Simulation summary

reaction Ni(cyclo[CCHCHCHCH])(NO)* → Ni(NO)* + cyclo[CCHCHCHCH]* on Ni-terminated δ-Ni2Si(100) (axes b < a < c) by harmonic transition-state theory on optB88-vdW//rev-vdW-DF2 (remark: the same calculation in rev-vdW-DF2 missed its lab check on barriers) -> log10 of the forward rate constant in s⁻¹ at 200 °C 6.2, log10 of the forward rate constant in s⁻¹ at 300 °C 7.4, log10 of the forward rate constant in s⁻¹ at 400 °C 8.2, log10 of the backward rate constant in site⁻¹ s⁻¹ at 300 °C and unit coverages 8.4
the reaction MoHO2F* → MoO2F* + H* on Mo(110) by harmonic transition-state theory on RPBE//rev-vdW-DF2 -> log10 of the forward rate constant in s⁻¹ at 200 °C 11.5, log10 of the forward rate constant in s⁻¹ at 300 °C 11.9, log10 of the forward rate constant in s⁻¹ at 400 °C 12.1, log10 of the backward rate constant in site⁻¹ s⁻¹ at 300 °C and unit coverages 9.8
reaction Ir(CH2CHCHCH2)(Cp)* → Ir(cyclo[CCHCHCHCH])(CH2CHCHCH2)* + H* on Ir(211) by harmonic transition-state theory on rev-vdW-DF2 (remark: this method missed its lab check on barriers; the barrier may be far too high, as the path may not begin at the reactant's lowest pose; DFT didn't follow the whole path) -> log10 of the forward rate constant in s⁻¹ at 200 °C 4.1, log10 of the forward rate constant in s⁻¹ at 300 °C 5.7, log10 of the forward rate constant in s⁻¹ at 400 °C 6.8, log10 of the backward rate constant in site⁻¹ s⁻¹ at 300 °C and unit coverages -11.9, log10 of the fraction of gas-phase collisions with the surface that lead to reaction at 300 °C 0.0
the reaction Ru(dmbd)* → Ru* + dmbd* on Ru(10-11), dmbd: 2,3-dimethylbutadiene by harmonic transition-state theory on r2SCAN+rVV10//rev-vdW-DF2 (remark: the same calculation in rev-vdW-DF2 missed its lab check on barriers; an earlier saddle may be higher) -> log10 of the forward rate constant in s⁻¹ at 200 °C 7.4, log10 of the forward rate constant in s⁻¹ at 300 °C 8.3, log10 of the forward rate constant in s⁻¹ at 400 °C 8.8, log10 of the backward rate constant in site⁻¹ s⁻¹ at 300 °C and unit coverages 6.8